Computed values

PBE0@PBE predicts that Rb2LiRhCl6(10-10) surface in #164 (17.9 Å thick film) has a calculated band gap of 4.13 eV.
GGA-PBEsol predicts that B8N4AsP3 in #160 has a crystallographic density Dx of 3.602 g/cm3, an average nearest-neighbor distance of 1.688 Å, a lattice constant a of 5.838 Å, a lattice parameter c of 14.54 Å, an average distance from P to its 4 nearest neighbors of 1.884 Å and an average distance from As to its 4 nearest neighbors of 1.939 Å.
PBE+D3 predicts that delta′-LiAl3(311) surface (12.1 Å thick film) has a work function Φ of 4.14 eV.
GGA-PBE gives PtNiSi2 in #99 (remark: doubtful: it includes the strain energy of another functional's geometry) a ΔHf of -0.46 eV/atom.
LDA predicts that C_{N} (next to 3 Mo and 3 W) in WMo3N4 in #164 (substitution level 1/16) (remark: doubtful: it includes the strain energy of another functional's geometry) has a ΔE_sub of 1.18 eV.
HSE06 predicts that a (110) surface slab of cuprous chloride (around 9 angstroms thick, outermost chlorine swapped out for fluorine) has an ionization energy of 5.96 eV.
GGA-PBE predicts that InGaN2(11-20) surface in #160 (10.2 Å thick film) has an electron affinity of 4.66 eV.
GGA-PBEsol predicts that LiMg6MnO8 in #123 has a lattice constant a of 4.196 Å and a lattice parameter c of 8.399 Å.
PET-OMat-S (machine-learned potential) gives neutral V_{N} (next to 3 Si) in Zr3Si3N8 in #146 (28-atom supercell, referenced to the pure elements) a defect formation enthalpy ΔHf of 4.00 eV.
When MoS2 (P63/mmc) is measured, the electron affinity is 4 eV. PBE+D3(BJ) predicts that a nanosheet of 3R-molybdenum(IV) sulfide in #160 (3L) (remark: doubtful) has an electron affinity of 4.16 eV.
r²SCAN predicts that neutral Ta_{Hf} in HfTa2C3 in #139 (30-atom supercell) has a near-Fermi-level density of states (DOS, window half-width ≈ 0.4 eV) of 0.283 states/eV per atom.
PBE+D4 predicts that Bi2Sb2Se3Te3 in #12 (remark: doubtful: it includes the strain energy of another functional's geometry) has a ΔHf of -0.25 eV/atom.
r²SCAN predicts that CsRbAl2As2O7 in #44 has a calculated band gap of 4.11 eV.
mBJ predicts that Al_{Sn} (site 1 of 3) in SnSiC2 in #156 (substitution level 1/9) (remark: doubtful) has a net spin magnetisation per cell of 0.250 μ_B and a largest on-site spin moment of 0.042 μ_B.
GGA-PBE predicts that neutral Pt_{Te} (site 2 of 3) in SnPt2Te6 in #164 (36-atom supercell, referenced to the pure elements) has a defect formation enthalpy ΔHf of 0.47 eV.
GGA-PBEsol gives neutral Se_{S} (site 2 of 2) in Cd5ZnS2Se4 in #156 (36-atom supercell, referenced to the pure elements) a defect formation enthalpy ΔHf of 0.13 eV.
PET-MAD-S 1.6 (machine-learned potential) predicts that In_{Mg} (7-fold site) in alpha-trimagnesium diantimonide (substitution level 1/18) has a ΔE_sub of 0.97 eV.
AM05 predicts that a neutral Ga vacancy in Ti4GaAlC2 in P-6m2 (32-atom cell) has a near-Fermi-level density of states (DOS, window half-width ≈ 0.4 eV) of 0.471 states/eV per atom.
GGA-PBE gives neutral V_{Ni} in nickel monoxide in #225 (32-atom supercell) (remark: doubtful) an average nearest-neighbor outward relaxation at the defect site of 0.172 Å and a maximum host-atom displacement of 0.172 Å.
BLYP predicts that a (110) surface slab of PdSn4 (around 8 angstroms thick, outermost tin swapped out for lead) has a near-Fermi-level density of states (DOS, window half-width ≈ 0.2 eV) of 0.446 states/eV per atom.
HSE06 gives SnGeO4(001) surface in #14 (7.4 Å thick film) a calculated Eg^dir of 2.261 eV.
GGA-PBE gives silver chromium disulfide(11-20) surface in #160 (6.9 Å thick film) an electron affinity of 4.69 eV.
Experimentally, TaS2 (phase not stated) has a formation enthalpy of -84.6 kcal/mol (298 K). PBE+D3(BJ) predicts that 3R-tantalum(IV) sulfide in #160 has a ΔHf of -1.19 eV/atom.
r²SCAN+D4 gives Bi_{Se} in Cd3S2Se in #5 (substitution level 1/4) (remark: doubtful: it includes the strain energy of another functional's geometry) a ΔE_sub of 2.66 eV.